Computed values

| compound | system | theory | remark | result |
|---|---|---|---|---|
| free-standing rutile (P42/mnm) TiO$_2$(110) slab with 6 cation layers | bare 2×1 supercell of 38 Å² with 1 Al substituting for Ti and 1 interstitial H, dopants in the surface cation layer | LDA on r²SCAN+rVV10 geometries | not checked against measurements | solution energy (taking up corundum and H2O and giving off rutile TiO2) -0.227 eV per Al; change on doping in the vacuum-level step (face near the dopants minus far face) -0.87 eV |
| free-standing (010) slab of polar orthorhombic (Pca21) HfO$_2$ with 6 cation layers | polar axis c, 2×1 cell, bare, doped with 2 Al for Hf and 1 O vacancy per 53 Å² cell, dopants in the outermost cation layer at the face with the higher vacuum level before doping | one-shot HSE06 on r²SCAN+rVV10 orbitals and geometries | not checked against measurements | solution energy (taking up corundum and giving off monoclinic HfO2) 0.137 eV per Al |
| free-standing (111) slab of polar orthorhombic (Pca21) ZrO$_2$ with 6 cation layers | polar axis c, 1 OH⁻ on the positive face and 1 H⁺ on the negative face, with 2 Al for Zr and 1 O vacancy per 46 Å² cell, dopants in the outermost cation layer at the negative face | r²SCAN+rVV10 | not checked against measurements; includes a lasting rearrangement of the host | solution energy (taking up corundum and giving off monoclinic ZrO2) 0.716 eV per Al |